| compound | space group | case | method | remark | result |
|---|---|---|---|---|---|
| Al5W | P6322 | W_Al–V_Al defect complex | RPBE | the same calculation in r2SCAN missed its lab check on diffusion in compounds; a lower path may exist | basal-plane migration energy 1.78 eV; activation energy for diffusion in the basal plane (formation + migration), stoichiometric crystal at 300 °C 4.48 eV; basal-plane migration barrier relative to the lowest metastable state on the path 1.31 eV; migration energy Em (∥ c) 2.12 eV; activation energy for diffusion along c (formation + migration), stoichiometric crystal at 300 °C 4.83 eV; migration barrier along the c axis relative to the lowest metastable state on the path 1.69 eV |
| CTa | Fm-3m | vacancy-mediated molybdenum diffusion, replacing tantalum, with a tantalum-site vacancy as its partner | PBEsol on r2SCAN geometries | not checked against measurements; a lower path may be missing; activation energies built on it missed their lab check | migration energy for three-dimensional diffusion 5.28 eV; highest saddle-point energy for solute jumps, relative to the most stable solute–vacancy pair 4.83 eV |
| Si | - | Hf_i diffusion, path: the lowest for long-range travel, charge +1 | HSE06 | a change of spin could lower the barrier | migration barrier Em 2.55 eV |
| Mo2N | I41/amd | vacancy-mediated tungsten diffusion, replacing molybdenum, with a molybdenum-site vacancy as its partner | PBEsol on r2SCAN geometries | not checked against measurements; the host's order may not be its lowest; the perfect host can distort, which makes this less sure; a lower path may be missing; activation energies built on it missed their lab check | migration barrier Em (∥ [100]) 2.67 eV; highest saddle-point energy for solute jumps, relative to the most stable solute–vacancy pair 2.19 eV |